First-principles data

Q: What does HSE give for rhombohedral sodium indium selenide NaInSe2 (space group R-3m)?
A: The formation energy is -0.93 eV/atom.

Task: estimate the HSE06+D3 result for TlInSe2 (space group I4/mcm).
Answer: formation energy -0.62 eV/atom

Task: estimate the r²SCAN result for hexagonal Ca-Cu-Ga compound CaCu2Ga3 (space group P6/mmm).
Answer: formation energy -0.34 eV/atom

Task: estimate the r²SCAN+rVV10 result for Cu2HfSe3 (space group C2/m).
Answer: formation energy -0.85 eV/atom

Task: estimate the r²SCAN result for hexagonal Ir-In compound Ir2In5 (space group P6_3/mmc).
Answer: formation energy -0.21 eV/atom

Task: estimate the r²SCAN result for orthorhombic samarium lutetium oxide SmLuO3 (space group Pnma).
Answer: formation energy -3.77 eV/atom

Task: estimate the r²SCAN result for tetragonal Pt-Cu-Al compound Pt4Cu3Al (space group I4/mmm).
Answer: formation energy -0.48 eV/atom

Task: estimate the r²SCAN+rVV10 result for Rb2TiTe2Se (space group C2/c).
Answer: formation energy -1.20 eV/atom

Q: What does r²SCAN+rVV10 give for Sn15VTe16 (space group Im-3m)?
A: The formation energy is -0.28 eV/atom.

Task: estimate the r²SCAN result for tetragonal V64C15S (space group I-4m2) (nonmagnetic calculation).
Answer: formation energy -0.25 eV/atom

Task: estimate the r²SCAN result for tetragonal copper gallium aluminum selenide Cu2GaAlSe4 (space group I-4).
Answer: formation energy -0.66 eV/atom

In the lab, MgSe (phase not stated) shows a formation enthalpy of -65.2 kcal/mol, or -1.41 eV/atom (298 K).
Q: What does HSE give for zinc-blende magnesium selenide?
A: The formation energy is -1.41 eV/atom.